When CuPbPr in #194 is calculated with r2SCAN, the bulk modulus is 69 GPa. When InS6ScY2 in #146 is calculated with r2SCAN, the bulk modulus is 78 GPa. We ran r2SCAN on La8SbSi5 in #82 and found that its bulk modulus is 53 GPa. When MnNbS4 in #10 is calculated with r²SCAN+rVV10, the bulk modulus is 35 GPa. When B10Ca2Ir in #55 is calculated with r2SCAN, the bulk modulus is 173 GPa. When Au2BaGeS4 in #23 is calculated with r²SCAN+rVV10, the bulk modulus is 38 GPa. When HfZn22 in Fd-3m is calculated with r2SCAN, the bulk modulus is 98 GPa. When Au2S4SiSr in #23 is calculated with r²SCAN+rVV10, the bulk modulus is 37 GPa.